DFT results

## AlGa<sub>7</sub>N<sub>6</sub>As<sub>2</sub> [No. 156], Si-for-Ga substitution (site 4 of 7), 1-in-21 replacement
MACE-MPA-0 (machine-learned potential) results
energy of substitution: 0.0 eV

## Co<sub>7</sub>Ir [No. 166]
DFT (PBEsol) results
frequency of the lowest Γ-point optical mode (negative values denote imaginary frequencies): 55.09 cm⁻¹

## SnSc<sub>4</sub>C<sub>2</sub>Se [No. 187], neutral Sc monovacancy (site 2 of 2), 32 atoms per supercell, pure elements as reference
hybrid DFT (HSE06) results
remark: doubtful: it includes the strain energy of another functional's geometry
formation enthalpy: 6.3 eV

## Sn<sub>2</sub>PbTe<sub>3</sub> [No. 71], (010) face, thickness t = 9.5 Å
SCAN results
remark: doubtful: it includes the strain energy of another functional's geometry
γ<sub>surf</sub>: 0.2 J m-2

## Ti8N4O [P-4m2], neutral Ti vacancy (next to 1 N and 2 O), 26-atom cell
rev-vdW-DF2 results
DOS within ~0.4 eV of E<sub>F</sub>: 0.623 states/eV per atom

## AlSrSiH, film, in (11-20) orientation,, thickness ~8 Å, Cl replacing the outermost H atoms
rev-vdW-DF2 results
ionisation energy: 4.6 eV

## PtIrBaO<sub>6</sub> [No. 149], neutral O monovacancy, 27-atom supercell
B3LYP results
computed largest energy gap near the Fermi level: 1.366 eV
computed energy separation between the highest filled and lowest empty states: 1.366 eV
total spin magnetic moment of the cell: 7 μB
largest on-site spin moment: 1.206 μB

## W<sub>2</sub>TaTi [No. 164], neutral W monovacancy (next to 4 Ti and 4 W), 36-atom supercell
rev-vdW-DF2 results
DOS within ~0.4 eV of E<sub>F</sub>: 1.074 states/eV per atom